Calculated properties

| Compound | Functional | Remark | Result |
|---|---|---|---|
| a-Si₀.₆₃Al₀.₂₂B₀.₁Y₀.₀₅O₀.₉₁N₀.₆ | DFT (r2SCAN) | a learned potential made the glass | static dielectric constant 7.21 |
| a-Te₃₃.₆As₂₇Ge₁₈Si₁₄Se₇.₄ | a learned potential | - | density 4.668 g/cm³; number density 32.70 atoms/nm³; mean coordination 2.943 |
| amorphous Si70B21Al9 oxynitride with 70% N | r²SCAN+rVV10 | a learned potential made the glass | density 2.637 g/cm³; Young's modulus 166 GPa; mean coordination of the cations 3.79; mean bond length 1.680 Å; formation energy -1.51 eV/atom |
| a-Si₀.₆₃Mg₀.₃₇O₀.₉₇N₀.₄₄ | DFT (r2SCAN) | a learned potential made the glass | static dielectric constant 7.31 |
| a-ZnO-GeO₂-WO₃-In₂O₃ (molar ratio 42.9:31.4:20.9:4.7) | r²SCAN+rVV10 | a learned potential made the glass | density 5.609 g/cm³; Young's modulus 65.9 GPa; mean coordination of the cations 4.63; mean bond length 1.914 Å; formation energy -1.84 eV/atom |
| a-SiO₂-La₂O₃-TiO₂ (molar ratio 61.5:18.3:20.1) | DFT (r2SCAN) | a learned potential made the glass | static dielectric constant 11.3 |
| a-ZrO₂-TiO₂-La₂O₃ (molar ratio 59.7:35.6:4.7) | r²SCAN+rVV10 | a learned potential made the glass | density 5.073 g/cm³; Young's modulus 124 GPa; mean coordination of the cations 6.33; mean bond length 2.115 Å; formation energy -3.57 eV/atom |
| a-SiO₂-B₂O₃ (molar ratio 75.8:24.2) | r²SCAN with HSE06's shift | a learned potential made the glass | calculated Tauc gap 8.44 eV; refractive index at 633 nm 1.474 |
| amorphous Zr50Ti39La11 oxide | r²SCAN+rVV10 | a learned potential made the glass | density 4.995 g/cm³; Young's modulus 125 GPa; mean coordination of the cations 6.31; mean bond length 2.120 Å; formation energy -3.55 eV/atom |
| a-Se₅₅Ga₂₇Ge₁₈ | r²SCAN with HSE06's shift | a learned potential made the glass; this method failed a lab check: Tauc gap, between like materials | calculated Tauc gap 1.43 eV |
| a-ZrO₂-Bi₂O₃ (molar ratio 78:22) | r²SCAN+rVV10 | a learned potential made the glass | density 6.610 g/cm³; Young's modulus 92.8 GPa; mean coordination of the cations 5.93; mean bond length 2.180 Å; formation energy -2.90 eV/atom |
| a-Si₀.₅₇Y₀.₃Al₀.₁₃O₁.₃N₀.₃₂ | r²SCAN with HSE06's shift | a learned potential made the glass | calculated Tauc gap 5.44 eV; refractive index at 633 nm 1.784 |